monoclinic V2Ba2Se5 [C2/m, #12] was studied in r2SCAN, where its net moment equals 0.00 μB/atom.
hexagonal CoFe7Hf4 [P-62m, #189] was studied in r2SCAN, where its largest atomic moment equals 2.60 μB, its magnetisation equals 0.98 T, its size of the spin polarisation at Fermi level equals 12 % and its lead of parallel spins over the best other order equals 77 meV per magnetic atom.
triclinic Ca2Bi2P3O12Cl [P1, #1] was studied in r2SCAN+rVV10, where its volume equals 14.0 Å³/atom.
Within r2SCAN, monoclinic Co5Ge2 [C2/m, #12] is found to have a net moment of 1.11 μB/atom.